According to r2SCAN+rVV10, PbSn5Se8 (C2/m, No. 12) (remark: doubtful: the cell and its end members may not have kept one structure) has an energy of mixing from Sn3Se4 and Pb3Se4 in the R-3m structure of 0.695 meV/atom.